Computed values

Sc2Y2CSb2 (space group I4/mmm)
functional: DFT-r2SCAN
nearest neighbours (Sc–C): 2.24 Å
nearest neighbours (Y–C): 2.53 Å
nearest neighbours (Sc–Sb): 3.12 Å

C18H10Cl8CuF4N2S2 (space group P-1)
functional: r2SCAN+rVV10
nearest neighbours (N–Cu): 1.98 Å
nearest neighbours (Cu–Cl): 2.27 Å

AuMo2Ta3 (space group P4/mmm)
functional: DFT-r2SCAN
nearest neighbours (Ta–Mo): 2.73 Å
nearest neighbours (Ta–Au): 2.87 Å

USe2Br2 (space group C2/m)
functional: r2SCAN+rVV10
nearest neighbours (Se–Se): 2.33 Å
nearest neighbours (U–Br): 2.86 Å

Ga3AuCa (space group I4mm)
functional: DFT-r2SCAN
nearest neighbours (Au–Ga): 2.52 Å
nearest neighbours (Ga–Ga): 2.61 Å
nearest neighbours (Ca–Au): 3.19 Å

GaZnCo (space group Pmmm)
functional: DFT-r2SCAN
nearest neighbours (Co–Ga): 2.39 Å
nearest neighbours (Co–Zn): 2.48 Å

ZnPd9Ta2 (space group P4/mmm)
functional: DFT-r2SCAN
nearest neighbours (Ta–Pd): 2.67 Å
nearest neighbours (Pd–Pd): 2.75 Å
nearest neighbours (Pd–Zn): 2.77 Å

PdBa6Sb2 (space group P-62m)
functional: r2SCAN+rVV10
nearest neighbours (Ba–Pd): 3.34 Å
nearest neighbours (Ba–Sb): 3.51 Å

Ga2Pt2Y (space group I4/mmm)
functional: DFT-r2SCAN
nearest neighbours (Pt–Ga): 2.54 Å
nearest neighbours (Y–Pt): 3.13 Å

RhPtGa (space group Pnma)
functional: DFT-r2SCAN
nearest neighbours (Rh–Ga): 2.53 Å
nearest neighbours (Pt–Ga): 2.55 Å

Ga10NiLa2 (space group I4/mmm)
functional: DFT-r2SCAN
nearest neighbours (Ga–Ga): 2.44 Å
nearest neighbours (Ni–Ga): 2.51 Å
nearest neighbours (La–Ga): 3.24 Å

Y6CP2Te3 (space group C2/m)
functional: DFT-r2SCAN
nearest neighbours (Y–C): 2.58 Å
nearest neighbours (Y–P): 2.80 Å
nearest neighbours (Y–Te): 3.08 Å

AmCm(PO4)2 (space group I-4m2)
functional: DFT-r2SCAN
nearest neighbours (P–O): 1.54 Å
nearest neighbours (Am–O): 2.41 Å
nearest neighbours (Cm–O): 2.41 Å

VPbRbBr6 (space group C2)
functional: r2SCAN+U+rVV10
nearest neighbours (V–Br): 2.56 Å
nearest neighbours (Pb–Br): 3.00 Å
nearest neighbours (Rb–Br): 3.36 Å

Zn2CuLa8 (space group C2/m)
functional: DFT-r2SCAN
nearest neighbours (La–Zn): 3.07 Å
nearest neighbours (La–Cu): 3.09 Å

La2Ir4InSb3 (space group P-4m2)
functional: DFT-r2SCAN
nearest neighbours (Ir–Sb): 2.56 Å
nearest neighbours (Ir–In): 2.67 Å
nearest neighbours (La–Ir): 3.37 Å

KLaS4 (space group P4/nbm)
functional: r2SCAN+rVV10
nearest neighbours (S–S): 2.10 Å
nearest neighbours (La–S): 2.99 Å
nearest neighbours (K–S): 3.31 Å

Ga3AuLa3 (space group C2/m)
functional: DFT-r2SCAN
nearest neighbours (Ga–Ga): 2.53 Å
nearest neighbours (Au–Ga): 2.67 Å
nearest neighbours (La–Ga): 3.22 Å

Y2Te2S (space group Ibam)
functional: r2SCAN+rVV10
nearest neighbours (Y–S): 2.70 Å
nearest neighbours (Y–Te): 3.03 Å

La4AsSe3 (space group I4/mmm)
functional: r2SCAN+rVV10
nearest neighbours (La–As): 3.00 Å
nearest neighbours (La–Se): 3.05 Å

CoMn2V3 (space group P4/mmm)
functional: DFT-r2SCAN
nearest neighbours (V–Co): 2.51 Å
nearest neighbours (V–Mn): 2.55 Å

Mo6Zn7O24 (space group P-1)
functional: r2SCAN+U
nearest neighbours (Mo–O): 1.74 Å
nearest neighbours (Zn–O): 1.90 Å

MnCr2GeN (space group Pmm2)
functional: DFT-r2SCAN
nearest neighbours (Mn–N): 1.98 Å
nearest neighbours (Cr–N): 2.00 Å
nearest neighbours (Cr–Ge): 2.67 Å

Mo3V8 (space group C2/m)
functional: DFT-r2SCAN
nearest neighbours (V–Mo): 2.50 Å
nearest neighbours (V–V): 2.58 Å

CuBiOTe (space group P4/nmm)
functional: DFT-r2SCAN
nearest neighbours (Bi–O): 2.35 Å
nearest neighbours (Cu–Te): 2.65 Å

C7H12AgN5S3 (space group P-1)
functional: r2SCAN+rVV10
nearest neighbours (N–H): 1.01 Å
nearest neighbours (C–H): 1.09 Å
nearest neighbours (C–N): 1.17 Å
nearest neighbours (C–S): 1.65 Å
nearest neighbours (Ag–S): 2.48 Å

SnIn14Sb (space group Amm2)
functional: DFT-r2SCAN
nearest neighbours (In–Sb): 3.00 Å
nearest neighbours (In–Sn): 3.02 Å
nearest neighbours (In–In): 3.08 Å

Sr2SbO2Te2 (space group C2/m)
functional: r2SCAN+rVV10
nearest neighbours (Sb–O): 2.09 Å
nearest neighbours (Sr–O): 2.43 Å
nearest neighbours (Sb–Te): 3.00 Å

Au3K5Rb2O2 (space group I4/mmm)
functional: DFT-r2SCAN
nearest neighbours (K–O): 2.61 Å
nearest neighbours (Rb–O): 2.68 Å
nearest neighbours (K–Au): 3.54 Å

MnGeO3 (space group Pmma)
functional: r2SCAN+U
nearest neighbours (Ge–O): 1.90 Å
nearest neighbours (Mn–O): 2.08 Å

C17H12N6O3S2 (space group C2/c)
functional: r2SCAN+rVV10
nearest neighbours (C–H): 1.08 Å
nearest neighbours (C–O): 1.20 Å
nearest neighbours (C–N): 1.29 Å
nearest neighbours (C–S): 1.72 Å

RuWTa2 (space group Fm-3m)
functional: DFT-r2SCAN
nearest neighbours (Ta–Ru): 2.76 Å
nearest neighbours (Ta–W): 2.76 Å